DFT results

| Crystal | Symmetry | System | Theory | ²⁷Al quadrupolar coupling constant [MHz] | Voronoi spin population of the atom [electrons] |
|---|---|---|---|---|---|
| wurtzite aluminium nitride | - | Be_Al-V_N pair, charge +1, spin 1/2, about Cs symmetry, nucleus: Al with 3 N at 1.84 to 1.85 Å, with the most spin, mean of 2 alike | r2SCAN on HSE06 geometries | 20.3 | 0.241 |
| alpha-aluminum(III) oxide | R-3c, #167 | point defect Ru_i, charge +3, spin 1/2, about C1 symmetry, nucleus: Al with 6 O at 1.80 to 2.12 Å, 3.49 Å from the atom with the most spin | DD-PBE0 on HSE06 geometries | 3.09 | 0.003 |